First-principles data

compound & space group & method & result \\
\hline
Gd$_{3}$BiRh$_{4}$O$_{14}$ & #166 & r²SCAN & magnetisation μ$_{0M}$ 1.02 T; spin polarization of the density of states at the Fermi level -30 % \\
YZnF5 & C2/c & r²SCAN & shear modulus of elasticity 35.0 GPa; modulus of elasticity 93.7 GPa; transverse contraction ratio 0.34; volumetric mass density 4.08 g/cm³; bulk modulus B 96.4 GPa; elastic anisotropy index Aᵁ 3.1 \\
Mg$_{2}$Rh$_{2}$B & #65 & r²SCAN & reflectance at a wavelength of 450 nm 42 %; reflectance at a wavelength of 550 nm 46 %; reflectance at a wavelength of 633 nm 48 %; reflectance at a wavelength of 650 nm 49 % \\
GdMn$_{4}$Al$_{8}$ & #139 & r²SCAN & formation energy per atom -0.36 eV/atom \\